When Ag4Si2TeSe5 (Cm) is calculated with r²SCAN, the ΔE_mix vs. Imm2 Ag2SiTe3 and Imm2 Ag2SiSe3 is -9.707 meV atom⁻¹.